r2SCAN+rVV10 run on non-crystalline SiO₂ with 4.1 surface OH groups per square nanometer, HfCl4 adsorbed on a full inhibitor layer of 1,3-dimethylimidazol-2-ylidene (bound by IMe + H* → C5H9N2*; 0.7 per nm²), slab cell with a surface area of 1.45 nm² (remark: not checked against measurements; includes a rearrangement of the surface; one patch of a glass that a learned potential made; the slab has a lower form) finished: molecular adsorption energy (negative if bound) = -2.37 eV